First-principles data

Compound; Space group; Method; Average volume per atom [A^3/atom]
triclinic Al₂₄VB₇N₃₂; P1, No. 1; r²SCAN; 10
tetragonal UCo₂Si₂; I4/mmm, No. 139; r²SCAN; 15